Calculated properties

Compound; Space group; Functional; Incompressibility [GPa]
Ga₂Tl₂S₂TeSe; Pm; DFT (PBEsol); 28
SnPd₂Mg₂Sr₂Ge₃; C2; DFT (PBEsol); 68
In₂Sr₄CaBaO₂; I4/mmm; MACE-MPA-0 (machine-learned potential); 39
AlCuNiIr; F4̄3m; N12; 201